Copper substituting for manganese (Cu_Mn) in MgMnC2O6 (R-3) (1-in-4 replacement) was studied in r2SCAN meta-GGA (remark: doubtful: the moment doesn't fit the electron count, so bands are partly filled on this k-mesh), where its net spin moment of the cell equals 15.78 μB and its largest spin moment on one atom equals 4.415 μB.

Within r2SCAN meta-GGA, a neutral indium vacancy defect (Vac_In) (site 2 of 2) in Cu4In3AlO8 (P-3m1) (48 atoms per supercell) is found to have a net spin moment of the cell of 3 μB and a largest spin moment on one atom of 0.240 μB.

Selenium substituting for indium (Se_In) in roquesite (CuInS2) (1-in-8 replacement) was studied in DFT (PBEsol) (remark: doubtful), where its net spin moment of the cell equals 0.411 μB and its largest spin moment on one atom equals 0.081 μB.

A neutral Ga vacancy in orthorhombic Ga2Se3 (Imm2) (45-atom cell) was studied in r2SCAN+D3(BJ)-ATM (remark: doubtful: the moment doesn't fit the electron count, so bands are partly filled on this k-mesh), where its net spin moment of the cell equals 2.044 μB and its largest spin moment on one atom equals 0.657 μB.

A neutral yttrium vacancy defect (Vac_Y) (site 2 of 2) in Y3Sc4N7 (R-3m) (42 atoms per supercell) was studied in r2SCAN meta-GGA (remark: doubtful: the moment doesn't fit the electron count, so bands are partly filled on this k-mesh), where its net spin moment of the cell equals 2.176 μB and its largest spin moment on one atom equals 0.295 μB.

Within r2SCAN meta-GGA, a neutral tellurium vacancy defect (Va_Te) (site 7 of 8) in V2WMoTe8 (P3m1) (48 atoms per supercell) (remark: doubtful: the moment doesn't fit the electron count, so bands are partly filled on this k-mesh) is found to have a net spin moment of the cell of 5.778 μB and a largest spin moment on one atom of 1.754 μB.

Within DFT (PBEsol), copper substituting for magnesium (Cu_Mg) in K2Mg2AsBi (P4mm) (1-in-8 replacement) (remark: doubtful) is found to have a net spin moment of the cell of 0.160 μB and a largest spin moment on one atom of 0.016 μB.

Beryllium substituting for selenium (Be_Se) (site 1 of 2) in 3R-InSe (1-in-14 replacement) was studied in r2SCAN+D3(BJ), where its net spin moment of the cell equals 2 μB.

Indium substituting for calcium (In_Ca) in rock-salt CaO (1-in-27 replacement) was studied in r2SCAN+D4, where its net spin moment of the cell equals 1 μB and its largest spin moment on one atom equals 0.275 μB.

A neutral carbon interstitial defect (C_i) in RhCo3 (P63/mmc) (24 atoms per supercell) was studied in r2SCAN meta-GGA (remark: doubtful), where its net spin moment of the cell equals 38.15 μB.

Within PBEsol+D3(BJ), a neutral lithium vacancy defect (Vac_Li) in Cs3Li3As2 (R-3m) (32 atoms per supercell) is found to have a net spin moment of the cell of 1 μB and a largest spin moment on one atom of 0.139 μB.

Niobium substituting for germanium (Nb_Ge) in pyrite-type GeN2 (Pa-3) (1-in-16 replacement) was studied in r2SCAN meta-GGA, where its net spin moment of the cell equals 1 μB.

Si substituting for In (site 1 of 3) in In3Ga3B2As8 (Pm) (1 in 6) was studied in r2SCAN+D3(BJ)-ATM (remark: doubtful), where its net spin moment of the cell equals 0.408 μB and its largest spin moment on one atom equals 0.084 μB.

A neutral aluminum vacancy defect (Vac_Al) (site 1 of 2) in InAlO3 (R3) (40 atoms per supercell) was studied in DFT (PBEsol), where its net spin moment of the cell equals 3 μB and its largest spin moment on one atom equals 0.280 μB.

Within r2SCAN meta-GGA, a neutral Co-on-Sc antisite in ScCoBN (P4/nmm) (32-atom cell) (remark: doubtful) is found to have a net spin moment of the cell of 3.954 μB.

A neutral nickel interstitial defect (Ni_i) in Ba3CaRu2O9 (P63/mmc) (30 atoms per supercell) was studied in DFT (PBEsol) (remark: not the ground state), where its net spin moment of the cell equals 6 μB and its largest spin moment on one atom equals 0.959 μB.

Within r2SCAN+rVV10, Mo substituting for Ti (site 1 of 2) in BaTiO3 (C2221) (1 in 6) is found to have a net spin moment of the cell of 2 μB and a largest spin moment on one atom of 1.053 μB.

Within TM, a neutral aluminum vacancy defect (Vac_Al) (site 2 of 8) in Al8N7P (Cm) (32 atoms per supercell) (remark: doubtful) is found to have a net spin moment of the cell of 0.193 μB and a largest spin moment on one atom of 0.015 μB.

Within DFT (PBEsol), Ir substituting for Si in ε-FeSi (P213) (25% Ir) is found to have a net spin moment of the cell of 5.007 μB and a largest spin moment on one atom of 1.331 μB.

Neutral selenium on the gallium site (Se_Ga) in YGaSe2 (R-3m) (28 atoms per supercell) was studied in PBEsol+SOC (remark: doubtful: the moment doesn't fit the electron count, so bands are partly filled on this k-mesh), where its net spin moment of the cell equals 2.892 μB, its largest spin moment on one atom equals 1.107 μB and its largest orbital moment on one atom, in size equals 0.031 μB.

Lead substituting for silver (Pb_Ag) in Ag2IrF6 (P-31m) (dopant: Pb, 16.7%) was studied in r2SCAN meta-GGA, where its net spin moment of the cell equals 2 μB and its largest spin moment on one atom equals 0.384 μB.

Neutral manganese on the copper site (Mn_Cu) in CuMn2Se4 (Fd-3m) (28 atoms per supercell) was studied in HSE06 hybrid DFT, where its net spin moment of the cell equals 34 μB and its largest spin moment on one atom equals 4.373 μB.

Within DFT (PBEsol), cadmium substituting for silver (Cd_Ag) in Ba3UAgS6 (R-3c) (1-in-4 replacement) is found to have a net spin moment of the cell of 5 μB and a largest spin moment on one atom of 1.307 μB.

Au substituting for Mg (site 2 of 3) in Mg3MoO6 (R3) (4.76% Au) was studied in r2SCAN meta-GGA, where its net spin moment of the cell equals 1 μB and its largest spin moment on one atom equals 0.446 μB.